First-principles data

compound & space group & case & method & wavenumber of the lowest-lying optical phonon at the Brillouin zone centre (negative if imaginary) [1/cm] \\
\hline
HfRh3 & Pm-3m & -2.4% biaxial strain in the (001) plane & rev-vdW-DF2 & 124.6 \\